DFT results

crystal & method & energy difference ΔE with respect to the starting configuration [eV] \\
\hline
Si: silicon with 1 B and 3 N added, and 3 Si removed, structure acd7cf & r2SCAN meta-GGA & -0.73 \\